monoclinic indium iridium fluoride InIrF$_6$ (#12) by DFT-HSE06 => theoretical minimum direct band gap 3.56 eV, theoretical E$_g$^SOC 3.24 eV, theoretical minimum vertical band gap in the presence of SOC 3.26 eV
C12H10Cl2N6S2Zn (C2/c) by DFT-HSE06 => theoretical minimum direct band gap 3.19 eV, theoretical E$_g$^SOC 2.83 eV
C10H8O2 (P-1) by DFT-HSE06 => theoretical minimum direct band gap 3.84 eV, theoretical E$_g$^SOC 3.78 eV
orthorhombic cesium iron oxide CsFeO$_4$ (#62) by DFT-HSE06 => theoretical minimum direct band gap 1.77 eV
monoclinic calcium niobium oxide Ca$_3$NbO$_6$ (#14) by DFT-HSE06 => theoretical minimum direct band gap 0.16 eV
monoclinic C$_4$H$_7$CuNO$_5$ (#14) by DFT-HSE06 => theoretical minimum direct band gap 4.33 eV
monoclinic VF$_3$·2H$_2$O (#14) by DFT-HSE06 => theoretical minimum direct band gap 3.60 eV
monoclinic CaSeBr (#12) by r2SCAN+rVV10 => theoretical minimum direct band gap 1.41 eV
tetragonal Sr$_2$AlO$_3$Cl (#129) by DFT-HSE06 => theoretical minimum direct band gap 6.17 eV, theoretical E$_g$^SOC 5.40 eV
NaPr2OsO6 (P21/c) by DFT-HSE06 (remark: 4f levels left out) => theoretical minimum direct band gap 2.74 eV
orthorhombic barium cobalt nitride Ba$_2$Co$_3$N$_2$ (#64) by DFT-HSE06 => theoretical minimum direct band gap 0.17 eV
trigonal rubidium silver molybdenum oxide Rb$_3$AgMo$_2$O$_8$ (#164) by DFT-HSE06 => theoretical minimum direct band gap 5.06 eV, theoretical E$_g$^SOC 4.93 eV